Computed values

According to PBEsol on HSE06 geometries, an O vacancy with added N (charge +5; 2.8 Å into the amorphous InGaZnO4 from the interface; nearest its centre are N at 0.0 Å, O at 1.2 Å and O at 1.2 Å) in a stack of model 2 of the amorphous SiO2/amorphous InGaZnO4 heterostructure (remark: atoms' shifts narrowly missed their lab check; one small model of the interface; includes a wider rearrangement of the stack; an unsure alignment; atoms move off their sites; the defect has rebonded away from its first site) has a defect-induced initial-state O 1s binding-energy shift for one atom 2.8 Å from the defect center (higher-valued of 2 site types at that distance) of 1.25 eV, an initial-state O 1s BE with the defect minus that without it, for one atom 2.9 Å from the defect center of 1.06 eV, a defect-induced O 1s XPS binding energy shift in the initial-state approximation for the one atom of the lower-valued of 2 types located 3.0 Å from the center of the defect of 0.08 eV, a defect-induced initial-state O 1s binding-energy shift for one atom 3.0 Å from the defect center (higher-valued of 2 site types at that distance) of 1.29 eV, an initial-state Ga 2p BE with the defect minus that without it, for one atom 3.1 Å from the defect center of 0.83 eV and an initial-state O 1s BE with the defect minus that without it, for one atom 3.3 Å from the defect center of 0.52 eV.
According to PBEsol on HSE06+D3(BJ) geometries, an O vacancy (charge +2; 5.2 Å into the amorphous HfO2 from the interface; nearest its centre are O at 1.9 Å, O at 2.0 Å and O at 2.3 Å) in a stack of amorphous HfO2 on monolayer WS2 (remark: atoms' shifts narrowly missed their lab check; one small model of the interface; includes a wider rearrangement of the stack) has an initial-state O 1s BE with the defect minus that without it, for one atom 1.9 Å from the defect center of -0.23 eV, an initial-state O 1s BE with the defect minus that without it, for one atom 2.0 Å from the defect center of 0.31 eV, an initial-state O 1s BE with the defect minus that without it, for one atom 2.3 Å from the defect center of 0.73 eV, an initial-state Hf 4f BE with the defect minus that without it, for one atom 2.3 Å from the defect center of 0.19 eV, an initial-state O 1s BE with the defect minus that without it, for one atom 2.4 Å from the defect center of 0.93 eV and a defect-induced Hf 4f XPS binding energy shift in the initial-state approximation for the one atom of the lower-valued of 2 types located 2.5 Å from the center of the defect of 0.57 eV.
According to PBEsol on HSE06 geometries, interstitial O (charge -2; 2.8 Å into the amorphous Al2O3 from the interface; nearest its centre are O at 0.0 Å, Al at 1.8 Å and Al at 1.9 Å) in a stack of non-crystalline Al2O3 layer over a non-crystalline InGa3Zn2O8 underlayer (remark: atoms' shifts narrowly missed their lab check; one small model of the interface; includes a wider rearrangement of the stack) has an initial-state O 1s BE with the defect minus that without it, for one atom 3.5 Å from the defect center of -0.31 eV, an initial-state O 1s BE with the defect minus that without it, for one atom 3.6 Å from the defect center of -0.33 eV and an initial-state O 1s BE with the defect minus that without it, for one atom 3.7 Å from the defect center of -0.92 eV.
According to PBEsol on HSE06 geometries, a Si dangling bond (backed by two O and one Si) with added NH2 (charge 0; 1.7 Å into the amorphous SiO2 from the interface; nearest its centre are N at 0.3 Å, H at 1.1 Å and H at 1.1 Å) in a stack of SiO2/Si(110) interface (remark: atoms' shifts narrowly missed their lab check; one small model of the interface) has an initial-state O 1s BE with the defect minus that without it, for one atom 3.6 Å from the defect center of 0.11 eV, an initial-state Si 2p BE with the defect minus that without it, for one atom 3.7 Å from the defect center of 0.07 eV, an initial-state Si 2p BE with the defect minus that without it, for one atom 3.8 Å from the defect center of 0.10 eV, an initial-state O 1s BE with the defect minus that without it, for one atom 3.9 Å from the defect center of 0.07 eV, an initial-state contribution to the defect-induced Si 2p binding-energy shift ΔEB, averaged over 2 atoms at a distance of 4.0 Å from the defect center of 0.01 eV and an initial-state O 1s BE with the defect minus that without it, for one atom 4.2 Å from the defect center of 0.03 eV.
At the PBEsol on HSE06 geometries level, interstitial O (charge 0; 1.8 Å into the amorphous HfO2 from the interface; nearest its centre are O at 0.0 Å, Hf at 2.1 Å and Hf at 2.2 Å) in a stack of amorphous HfO2 on amorphous SiO2 (remark: atoms' shifts narrowly missed their lab check; one small model of the interface; includes a wider rearrangement of the stack; atoms move off their sites) shows a defect-induced initial-state O 1s binding-energy shift for one atom 3.1 Å from the defect center (highest value among 3 site types at that distance) of 2.54 eV, an initial-state Si 2p BE with the defect minus that without it, for one atom 3.1 Å from the defect center of 0.25 eV and an initial-state O 1s BE with the defect minus that without it, for one atom 3.4 Å from the defect center of 0.20 eV.